Computed values

Formula & Space group & Functional & Remark & Result \\
\hline
Ti3Fe2Ga & P4/mmm & r²SCAN & - & mean spins by Hirshfeld partitioning (Fe) 1.58 μB \\
vanadium molybdenum telluride VMoTe$_4$ & Cm & r²SCAN & - & mean spins by Hirshfeld partitioning (V) 0.74 μB \\
intermetallic Ti$_3$Fe$_2$Zn$_3$ & P$\bar{6}$2m & r²SCAN & - & mean spins by Hirshfeld partitioning (Fe) 1.69 μB \\
TiCoZn & Cmcm & r²SCAN & The state that began with all its spins parallel has lost its moments, and lies 3.9 meV per spin above this order in r2SCAN, which is far less than parallel spins do in the model. So its spins don't follow the model, and none of these values can be relied on & mean spins by Hirshfeld partitioning (Co) 0.72 μB \\
Ta2V3Fe & R-3m & r²SCAN & - & mean spins by Hirshfeld partitioning (Fe) 1.48 μB \\
VNi6Pt & P-6m2 & r²SCAN & - & mean spins by Hirshfeld partitioning (V) 1.08 μB \\
intermetallic Sc$_4$CoIr$_2$Zn & R$\bar{3}$m & r²SCAN & - & mean spins by Hirshfeld partitioning (Co) 1.35 μB \\
scandium cobalt silicide Sc$_{12}$Co$_6$Si & Im$\bar{3}$ & r²SCAN & - & mean spins by Hirshfeld partitioning (Co) 0.63 μB \\
intermetallic VNi$_2$Pd$_6$ & C2/m & r²SCAN & - & mean spins by Hirshfeld partitioning (V) 1.45 μB \\
Ta2MoFe & P4/mmm & r²SCAN & With all its spins parallel, the crystal lies 7.2 meV per spin above this order in r2SCAN, which is far less than in the model. So its spins don't follow the model, and none of these values can be relied on & mean spins by Hirshfeld partitioning (Fe) 1.41 μB \\
scandium cobalt silicide Sc$_2$Co$_2$Si & Immm & r²SCAN & - & mean spins by Hirshfeld partitioning (Co) 0.90 μB \\